C on O's site next to La on Zr's site in HfZrO4 in Pc (polar orthorhombic phase, Hf and Zr in alternate (001) planes, charge -1, at a 4-fold site of O, C1 symmetry, local vibrational mode: the only one, an asymmetric Hf-C-Zr stretch) was studied in RPBE at r²SCAN's lattice (remark: its lab check passed, but had no case like this), where its harm. freq. equals 853 cm⁻¹.